Simulation summary

transition-state theory on r2SCAN+rVV10 predicts that the reaction BuNH2 → C4H10N* + H* (by N-H scission, opening one of the surface's Si-O bonds; BuNH2 = butylamine) on methylated a-SiO2 (SiOCH model) with 2.8 Si-CH3 and 1.4 OH per nm² (cell footprint 1.45 nm², gas pressure set to 10 Pa) (remark: this method missed its lab check on sticking probabilities; a lower path may exist; one patch of a glass that a learned potential made; the slab may have a lower form; with estimated vibrations) has a log10 of the forward prefactor in s⁻¹ at 250 °C, with the adsorbed state as the initial state of 12.5 and a log10 k_fwd (k_fwd in s⁻¹, adsorbed reactant) at 250 °C of -2.8.

transition-state theory on r2SCAN+rVV10 gives the reaction HfCl4 → HfCl3* + Cl* at a full inhibitor layer of ethanol (bound by EtOH → C2H5O* + H*; 5.1 per nm²) on bare TiSi2(001) in the C54 phase (cell footprint 1.57 nm², gas pressure set to 10 Pa) (remark: not checked against measurements; from a constrained structure, not a true saddle; the inhibitors move aside, over an unknown barrier; the slab has a lower form; the top may be a constrained point on the way into the layer; with estimated vibrations) a log10 of the forward prefactor in s⁻¹ at 250 °C, with the adsorbed state as the initial state of 12.1 and a log10 k_fwd (k_fwd in s⁻¹, adsorbed reactant) at 250 °C of 6.9.

transition-state theory on r2SCAN+rVV10 predicts that the reaction SiMe3(NMe2) → SiMe3* + NMe2* (SiMe3(NMe2) = (dimethylamino)trimethylsilane) on clean (111) surface of platinum (cell footprint 1.07 nm², gas pressure set to 10 Pa) (remark: this method missed its lab check on sticking probabilities; its electronic state is in doubt; with estimated vibrations) has a log10 of the forward prefactor in s⁻¹ at 250 °C, with the adsorbed state as the initial state of 11.7 and a log10 k_fwd (k_fwd in s⁻¹, adsorbed reactant) at 250 °C of 2.7.

transition-state theory on r2SCAN+rVV10 gives the reaction [C2H3O2]* + Mo(NMe2)4 → NMe2* + [C2H3O2]Mo(NMe2)3* (Mo(NMe2)4 = tetrakis(dimethylamido)molybdenum) at a full inhibitor layer of acetic acid (bound by AcOH → C2H3O2* + ½ H2; 5.6 per nm²) on bare TiN(100) surface (cell footprint 1.78 nm², gas pressure set to 10 Pa) (remark: not checked against measurements; from a constrained structure, not a true saddle; its electronic state is in doubt; with estimated vibrations) a log10 of the forward prefactor in s⁻¹ at 250 °C, with the adsorbed state as the initial state of 8.0 and a log10 k_fwd (k_fwd in s⁻¹, adsorbed reactant) at 250 °C of -24.7.

transition-state theory on r2SCAN+rVV10 predicts that the reaction Hf(MeCp)2Me(OMe) → Hf(MeCp)2(OMe)* + Me* (Hf(MeCp)2Me(OMe) = methoxo(methyl)bis(methylcyclopentadienyl)hafnium) at a full inhibitor layer of butylphosphonic acid (bound by BuPO3H2 → PC4H10O3* + ½ H2; 5.4 per nm²), less one molecule per cell, on clean (110) surface of tungsten (cell footprint 1.48 nm², gas pressure set to 10 Pa) (remark: not checked against measurements; from a constrained structure, not a true saddle; the inhibitors move aside, over an unknown barrier; the reference layer relaxed to a lower form; with estimated vibrations) has a log10 of the forward prefactor in s⁻¹ at 250 °C, with the adsorbed state as the initial state of 9.7 and a log10 k_fwd (k_fwd in s⁻¹, adsorbed reactant) at 250 °C of -49.8.

transition-state theory on r2SCAN+rVV10 gives the reaction [C5H9O2]* + Hf(NMe2)4 → NMe2* + [C5H9O2]Hf(NMe2)3* (Hf(NMe2)4 = tetrakis(dimethylamido)hafnium) at a full inhibitor layer of pivalic acid (bound by tBuCOOH + OH* → C5H9O2* + H2O; 3.3 per nm²), less one molecule per cell, on a-HfO2 with an OH site density of 6.7 sites/nm² (cell footprint 1.19 nm², gas pressure set to 10 Pa) (remark: not checked against measurements; from a constrained structure, not a true saddle; one patch of a glass that a learned potential made; with estimated vibrations) a log10 of the forward prefactor in s⁻¹ at 250 °C, with the adsorbed state as the initial state of 7.9 and a log10 k_fwd (k_fwd in s⁻¹, adsorbed reactant) at 250 °C of 0.1.

transition-state theory on r2SCAN+rVV10 predicts that the reaction Mo(MeCp)(CO)2(NO) → Mo(MeCp)(CO)(NO)* + CO (Mo(MeCp)(CO)2(NO) = dicarbonyl(methylcyclopentadienyl)(nitrosyl)molybdenum) on a-TiO2 with an OH site density of 4.1 sites/nm² (cell footprint 1.46 nm², gas pressure set to 10 Pa) (remark: this method missed its lab check on sticking probabilities; one patch of a glass that a learned potential made; with estimated vibrations) has a log10 of the forward prefactor in s⁻¹ at 250 °C, with the adsorbed state as the initial state of 12.1 and a log10 k_fwd (k_fwd in s⁻¹, adsorbed reactant) at 250 °C of -0.9.

transition-state theory on r2SCAN+rVV10 gives the reaction Ru(CO)3(tmm·H)* + H2 → RuH(CO)3(tmm·H)* + H* (with that H on an atom that held the fragment) on β-Si3N4(0001) with 6.0 OH and 6.0 NH per nm², carrying the product of O-H* + Ru(tmm)(CO)3 → O-Ru(CO)3(tmm·H)* (cell footprint 1.50 nm², gas pressure set to 10 Pa) (remark: not checked against measurements; the slab has a lower form; with estimated vibrations) a log10 of the forward prefactor in s⁻¹ at 250 °C, with the adsorbed state as the initial state of 13.5 and a log10 k_fwd (k_fwd in s⁻¹, adsorbed reactant) at 250 °C of 5.6.

transition-state theory on r2SCAN+rVV10 gives the reaction Hf(NMe2)4 → Hf(NMe2)3* + NMe2* (Hf(NMe2)4 = tetrakis(dimethylamido)hafnium) at a full inhibitor layer of ethanethiol (bound by EtSH → C2H5S* + ½ H2; 6.3 per nm²) on clean (0001) surface of ruthenium (cell footprint 1.57 nm², gas pressure set to 10 Pa) (remark: not checked against measurements; a structure isn't fully relaxed; from a constrained structure, not a true saddle; with estimated vibrations) a log10 of the forward prefactor in s⁻¹ at 250 °C, with the adsorbed state as the initial state of 8.6 and a log10 k_fwd (k_fwd in s⁻¹, adsorbed reactant) at 250 °C of -36.2.

transition-state theory on r2SCAN+rVV10 gives the reaction HfCpCl3 → Hf(C5H5)Cl2* + Cl* (HfCpCl3 = trichloro(cyclopentadienyl)hafnium) on amorphous MoO3, OH coverage 4.1 nm⁻² (native MoOx model) (cell footprint 1.46 nm², gas pressure set to 10 Pa) (remark: this method missed its lab check on sticking probabilities; from a constrained structure, not a true saddle; one patch of a glass that a learned potential made; with estimated vibrations) a log10 of the forward prefactor in s⁻¹ at 250 °C, with the adsorbed state as the initial state of 12.4 and a log10 k_fwd (k_fwd in s⁻¹, adsorbed reactant) at 250 °C of 7.1.

transition-state theory on r2SCAN+rVV10 predicts that the reaction [C5H4N]* + Ru(EtCp)2 → EtCp* + [C5H4N]Ru(EtCp)* (Ru(EtCp)2 = bis(ethylcyclopentadienyl)ruthenium) at a full inhibitor layer of pyridine (bound by pyridine → C5H4N* + ½ H2; 4.6 per nm²) on clean (110) surface of molybdenum (cell footprint 1.54 nm², gas pressure set to 10 Pa) (remark: not checked against measurements; from a constrained structure, not a true saddle; with estimated vibrations) has a log10 of the forward prefactor in s⁻¹ at 250 °C, with the adsorbed state as the initial state of 12.9 and a log10 k_fwd (k_fwd in s⁻¹, adsorbed reactant) at 250 °C of -45.1.

transition-state theory on r2SCAN+rVV10 predicts that the reaction RuCp2 → Ru(C5H5)* + C5H5* (RuCp2 = bis(cyclopentadienyl)ruthenium) on clean (111) surface of copper (cell footprint 0.88 nm², gas pressure set to 10 Pa) (remark: this method missed its lab check on sticking probabilities; the saddle may be that of another motion; with estimated vibrations) has a log10 of the forward prefactor in s⁻¹ at 250 °C, with the adsorbed state as the initial state of 12.3 and a log10 k_fwd (k_fwd in s⁻¹, adsorbed reactant) at 250 °C of -11.5.

transition-state theory on r2SCAN+rVV10 gives the reaction Hf(NMe2)4 → Hf(NMe2)3* + NMe2* (Hf(NMe2)4 = tetrakis(dimethylamido)hafnium) at a full inhibitor layer of acetic acid (bound by AcOH → C2H3O2* + ½ H2; 6.8 per nm²) on bare Co(0001) (1.47 nm² cell, gas at 10 Pa) (remark: not checked against measurements; a structure isn't fully relaxed; from a constrained structure, not a true saddle; the inhibitors move aside, over an unknown barrier; with estimated vibrations) a log10 of the forward prefactor in s⁻¹ at 250 °C, with the adsorbed state as the initial state of 9.9 and a log10 k_fwd (k_fwd in s⁻¹, adsorbed reactant) at 250 °C of -19.3.

transition-state theory on r2SCAN+rVV10 gives the reaction Ru(tmm)(CO)3 → Ru(tmm)(CO)2* + CO (Ru(tmm)(CO)3 = tricarbonyl(trimethylenemethane)ruthenium) at a full inhibitor layer of butanethiol (bound by BuSH + OH* → C4H9S* + H2O; 3.8 per nm²), less one molecule per cell, on disordered RuO2 layer on Ru(0001), with 3.8 OH per nm² (a model of ruthenium's native oxide) (1.57 nm² cell, gas at 10 Pa) (remark: not checked against measurements; a spectator ligand has slipped on or left its metal; an unconfirmed saddle; one patch of a glass that a learned potential made; the reference layer relaxed to a lower form; with estimated vibrations) a log10 of the forward prefactor in s⁻¹ at 250 °C, with the adsorbed state as the initial state of 12.4 and a log10 k_fwd (k_fwd in s⁻¹, adsorbed reactant) at 250 °C of -12.1.

transition-state theory on r2SCAN+rVV10 predicts that the reaction GeCl4 → GeCl3* + Cl* (opening one of the surface's Si-Si bonds) on Si(100)-(2×1), with one H on each dimer atom (1.18 nm² cell, gas at 10 Pa) (remark: this method missed its lab check on sticking probabilities; from a constrained structure, not a true saddle; with estimated vibrations) has a log10 of the forward prefactor in s⁻¹ at 250 °C, with the adsorbed state as the initial state of 12.5 and a log10 k_fwd (k_fwd in s⁻¹, adsorbed reactant) at 250 °C of -3.4.

transition-state theory on r2SCAN+rVV10 predicts that the reaction [C6H6N]* + MoCl5 → Cl* + [C6H6N]MoCl4* at a full inhibitor layer of aniline (bound by aniline + OH* → C6H6N* + H2O; 2.3 per nm²) on hydroxylated monoclinic ZrO2(-111), with 4.5 bridging OH per nm² (1.33 nm² cell, gas at 10 Pa) (remark: not checked against measurements; from a constrained structure, not a true saddle; with estimated vibrations) has a log10 of the forward prefactor in s⁻¹ at 400 °C, with the adsorbed state as the initial state of 13.2 and a log10 k_fwd (k_fwd in s⁻¹, adsorbed reactant) at 400 °C of 8.2.

transition-state theory on r2SCAN+rVV10 gives the reaction [C4H9S]* + Ru(EtCp)2 → EtCp* + [C4H9S]Ru(EtCp) (Ru(EtCp)2 = bis(ethylcyclopentadienyl)ruthenium) at a full inhibitor layer of butanethiol (bound by BuSH + OH* → C4H9S* + H2O; 5.7 per nm²) on wurtzite CoO(0001) with 5.7 bridging OH per nm² (a model of native cobalt oxide) (cell footprint 1.40 nm², gas pressure set to 10 Pa) (remark: not checked against measurements; a structure isn't fully relaxed; from a constrained structure, not a true saddle; with estimated vibrations) a log10 of the forward prefactor in s⁻¹ at 250 °C, with the adsorbed state as the initial state of 13.2 and a log10 k_fwd (k_fwd in s⁻¹, adsorbed reactant) at 250 °C of -79.0.